Computed values

- orthorhombic K<sub>2</sub>CaTaAs<sub>3</sub> in Pnma, No. 62: DFT (r2SCAN) formation energy -0.73 eV/atom
- orthorhombic Ba<sub>6</sub>PtBi<sub>2</sub>(031) slab in Immm, No. 71: r2SCAN+rVV10 (remark: perhaps lowered by a distortion) γ<sub>surf</sub> 0.41 J/m2
- rhombohedral Mg<sub>2</sub>Sn<sub>7</sub>Te<sub>10</sub> in R-3m, No. 166: DFT (r2SCAN) (remark: the magnetic order is undecided) highest magnetic moment on any atom 0.06 μB, saturation magnetic polarisation J<sub>s</sub> 0.00 T, absolute DOS spin polarization at E<sub>F</sub> 14 %, energy of the lowest non-ferromagnetic order relative to the ferromagnetic state 1 meV per magnetic atom
- LiHgAl3Si3O12 in P-1: DFT (r2SCAN) cell volume per atom 10.5 Å³ per atom
- PdSe in P42/m: hybrid DFT (HSE06) calculated E<sub>g</sub> 0.28 eV [lab value: band gap 0.2 eV (B34, polycrystal, thermal gap, n-type)]
- tetragonal Ir<sub>6</sub>ZnAl<sub>5</sub>(001) slab in P4/mmm, No. 123: DFT (r2SCAN) (remark: on the Ir side of (001), nearest to Ir) kinetic barrier to dissociation of surface-bound H<sub>2</sub>O with the r2SCAN meta-GGA 0.78 eV, r2SCAN energy of H<sub>2</sub>O fragments coadsorbed on neighboring sites -0.94 eV, r²SCAN transition state energy for dissociative chemisorption of H<sub>2</sub>O -0.05 eV
- Nb6AsSeS6 in P-6: DFT (r2SCAN) density 5.26 g/cc, ΔE vs. competing phases 52 meV per atom, atomisation energy per atom 5.57 eV/atom, electronic density of states at the Fermi level N(E<sub>F</sub>) 0.40 per eV per atom
- tetragonal ordered Sc<sub>9</sub>Co<sub>4</sub>Ga<sub>2</sub>Ge<sub>0.5</sub>Si<sub>0.5</sub> in P4/mmm, No. 123, neutral vacant scandium site: DFT (r2SCAN) change in total cell magnetization due to one vacancy -2.69 μB